Calculated properties

r2SCAN on HSE06 geometries run on beta-Si3N4 (P63/m), Sb on Si's site, charge 0, spin 1/2, about Cs symmetry, nucleus: N with 3 Si at 1.75 Å, 2.92 Å from the atom with the most spin (remark: this charge is never the stable one) finished: quadrupole coupling eQVzz/h of ¹⁴N = -2.05 MHz, net spin on the atom (in its Voronoi cell) = 0.045 electrons